Simulation summary

Compound & Case & Functional & Shortest H–Ti distance between the molecule and the surface (H in the molecule, Ti in the surface) [Å] & Height of the precursor's Ru relative to the undisturbed layer's topmost non-H atom [Å] & net QTAIM (Bader) charge of the adsorbed species [e] \\
\hline
pristine (100) surface of TiN & bis(ethylcyclopentadienyl)ruthenium adsorbed on a full inhibitor layer of methanesulfonic acid (bound by MeSO3H → CH3SO3* + ½ H2; 5.6 per nm²), less one molecule per cell,, 1.78 nm² supercell & r2SCAN+rVV10 & 2.71 & 3.6 & 0.02 \\